r²SCAN molecular dynamics predicts that the recoil ejection of HfF from the surface of rearranged form of amorphous HfO2 with F, then modified (O replaced by 2 F: 3.3 per nm²) (centre-of-mass kick of 15.31 eV on HfF along the outward normal, anchored by 1 Hf-O and 5 Hf-F bonds, Hf 2.21 Å under the highest atom, 1.19 nm² cell, 0 K, one trajectory, fragment defined as the kicked atoms plus attached ligands, excluding any that came off) (remark: may be off, as the trajectory didn't conserve energy well; a learned potential made the glass) has a rise of the departing fragment (at 14.71 fs) of 0.56 Å, a rise of the departing fragment (at 27.47 fs) of 1.00 Å, a rise of the departing fragment (at 46.53 fs) of 1.57 Å, a rise of the departing fragment (at 65.2 fs) of 2.04 Å, a rise of the departing fragment (at 88.45 fs) of 2.55 Å and a rise of the departing fragment (at 114.45 fs) of 3.02 Å. r²SCAN molecular dynamics predicts that one impact of a neutral 50 eV Ar atom on bare silicon (100) with p(2×2) dimer buckling (incidence angle 30° to the normal, impact parameters 0.69 Å (Si, at the top) and 1.27 Å (Si, 1.4 Å below the top), 0 K, depth zero at the highest host atom, positive inward, negative outward) (remark: one trajectory, not a mean) has a kinetic energy of the slab (at 24.8 fs) of 24.66 eV, a kinetic energy of the slab (at 32.3 fs) of 28.00 eV, a kinetic energy of the slab (at 94.3 fs) of 19.11 eV, a kinetic energy of the slab (at 229.3 fs) of 14.08 eV, a kinetic energy of the slab (at 376.3 fs) of 13.12 eV and a kinetic energy of the slab (at 520.3 fs) of 10.54 eV. transition-state theory on r²SCAN+rVV10 with PBEsol's prefactor gives Ni/Pd(100) (single adatom) (remark: this method missed its lab check on barriers; the slab's magnetism may be an artefact; the prefactor is assumed, and may be tenfold off) a rate per path of exchange with a surface atom (25 °C) of 4.1 s⁻¹, a rate per path of exchange with a surface atom (100 °C) of 1000 s⁻¹, a rate per path of exchange with a surface atom (250 °C) of 580000 s⁻¹ and a rate per path of exchange with a surface atom (400 °C) of 1.9e+07 s⁻¹. HSE06 predicts that Sc on Si's site next to Sc on Si's site in 4H-SiC (P63mc) (4H polytype, charge -1, spin 1/2, on the quasi-cubic site of Si and the quasi-cubic site of Si, about C1 symmetry, nucleus: C with 4 Si at 1.89 to 1.92 Å, 3.02 Å from the atom with the most spin) has an isotropic ¹³C hyperfine coupling a of 9.25 MHz, an axial ¹³C hyperfine coupling b (A∥ = a + 2b) of 3.82 MHz, a net spin on the atom (in its Voronoi cell) of 0.033 electrons, a net s spin on the atom (in its PAW sphere) of 0.002 electrons and a net p spin on the atom (in its PAW sphere) of 0.019 electrons. r2SCAN predicts that an extra Sn atom in silicon-rich hydrogenated amorphous silicon nitride (SiN:H) with 13% H (charge +4, mean over cells' lowest sites) (remark: this method missed its lab check; the glass is a bond-switching model; charge or spin leaves the guest in some cells) has a distance from Sn to its nearest atom of 2.24 Å. RPBE//rev-vdW-DF2 gives the reaction Ir(EtCp)(chd)* + O* → Ir(EtCp)* + cyclo[CH(O)CHCH2CH2CHCH]* on Ir(100) (chd: 1,3-cyclohexadiene) (remark: an adsorbed state has a lower form, perhaps behind a barrier; the path may rise further; only an estimate, as no saddle converged) an activation barrier from the separately adsorbed reactants of 2.06 eV. PBE0-D3(BJ)//ωB97X-D3(BJ) gives the gas-phase dissociative ionization e⁻ + Zr(NMe2)(OH)3 → Zr(OH)3 + NMe2⁺ (rearranged) + 2 e⁻ (remark: not checked against measurements) a thermochemical threshold energy at 0 K of 9.44 eV. rev-vdW-DF2 predicts that Zn(C2H5)2* dissociation to Zn(C2H5)* + C2H5* on C2H5-precovered Ru(0001) (4.9 C2H5 nm⁻²) (surface cell area 1.02 nm²) (remark: this method missed its lab check on clean surfaces' barriers; an adsorbed state may be short-lived; the layer has a lower arrangement that the search missed; the search may have missed a lower arrangement of the layer; no saddle, as the path falls straight to the products) has an energy of the proposed path's top above the adsorbed reactant of 0.15 eV. optB88-vdW//rev-vdW-DF2 predicts that the surface step CpRh(cod)* → CpRh(cyclo[CH2CH2CHCHCH2CHCHCH])* + H* on the Rh(100) surface (cod: 1,5-cyclooctadiene) (remark: the same calculation in rev-vdW-DF2 missed its lab check) has an activation barrier from the adsorbed reactant of 1.01 eV and an energy of the transition state relative to the gas-phase reactant of -0.94 eV. r²SCAN+rVV10 gives the reaction O-Si(OMe)3* + H2O → O-Si(OH)(OMe)2* + MeOH (co-reactant's ligand exchange; following O-H* + Si(OMe)4 → O-Si(OMe)3* + MeOH; the grafted Si is bonded to one O of the surface) on α-cristobalite SiO2(101) slab with 4.9 single Si–OH groups per square nanometer of surface (1.63 nm² supercell) a change in the cell's outward dipole (after the step, with any gaseous product gone, from the surface before the step) of -0.11 e Å. DD-r²SCAN gives Ca on Ga's site next to Si on Ga's site in beta-Ga2O3 (C2/m) (in its lowest form at each charge) (remark: the supercell may bias an open shell's anisotropy; not checked against measurements) a slope of the formation energy with tensile biaxial strain in the (001) plane (charge +1, Fermi level at the valence band top) of -183 meV/% and a slope of the formation energy with tensile strain under uniaxial stress along [100] (charge +1, Fermi level at the valence band top) of -54 meV/%. HSE06 predicts that a defect pair of a gallium-on-arsenic antisite defect and an arsenic vacancy defect in cubic GaAs (charge +2, spin 1/2, about Cs symmetry, nucleus: Ga with 4 As at 2.45 to 2.47 Å, 6.15 Å from the atom with the most spin, mean of 2 alike) (remark: probably depends on the cell's size; the isotropic part lacks core polarization) has a principal ⁶⁹Ga hyperfine value (smallest in size) of 11.8 MHz, a principal ⁶⁹Ga hyperfine value (middle in size) of 12.7 MHz and a principal ⁶⁹Ga hyperfine value (largest in size) of 31.9 MHz.